Calculated properties

| crystal | space group | functional | atomic volume [Å^3/atom] |
|---|---|---|---|
| orthorhombic intermetallic EuPdGa | Pnma, #62 | DFT (PBE) | 21.4 |
| orthorhombic intermetallic La3Ru | Pnma, #62 | DFT (PBE) | 30.9 |
| TiFeSb | P4/nmm | r2SCAN+rVV10 | 17.5 |
| cubic lithium silver aluminum fluoride LiAg2AlF6 | Fm-3m, #225 | r2SCAN meta-GGA | 11.1 |